Calculated properties

Formula & Case & Functional & Remark & Result \\
\hline
the aqueous cleavage of the Ge-Ge bond of Ge(GeH3)(OH)2-GeH3 (a cluster model of germanium) by HF2⁻ & 2 further explicit waters, etchant at 1 mol/L, direct path with no adduct & LC-ωPBE-D3(BJ)/SMD//B3LYP-D4 & this method missed its lab check & Gibbs free energy of association of the separated reactants into the reactant complex at 25 °C 19.6 kJ/mol; free energy of TS1 (forming Ge-F, breaking Ge-Ge) relative to isolated reactants at 25 °C 135.8 kJ/mol; ΔG(separated reactants → intermediate) at 25 °C, with the bond cleaved and a new substituent on the central atom 125.2 kJ/mol; G_rel of the 2nd TS (3 H transfers, T = 25 °C, zero at isolated reactants) 135.8 kJ/mol; Gibbs free energy change from the separated reactants to the product complex at 25 °C 0.2 kJ/mol \\
HF-assisted hydrolysis of the Si–O bond in the SiO2 cluster model Si(OSiH3)3-OH in aqueous solution & 3 further explicit waters, etchant at 1 mol/L, associative path & PBE0-D3(BJ)/SMD//B3LYP-D4 & this method missed its lab check & Gibbs free energy of association of the separated reactants into the reactant complex at 25 °C 19.4 kJ/mol; free energy of activation from the separated reactants to the first transition state at 25 °C (Si–O bond formation with 3 hydrogen transfers) 82.7 kJ/mol; relative Gibbs energy of the intermediate adduct (25 °C, separated reactants taken as zero) 65.9 kJ/mol; Gibbs free energy of TS2 (Si–O bond cleavage) relative to the separated reactants at 25 °C 70.4 kJ/mol; Gibbs free energy change from the separated reactants to the product complex at 25 °C 24.6 kJ/mol \\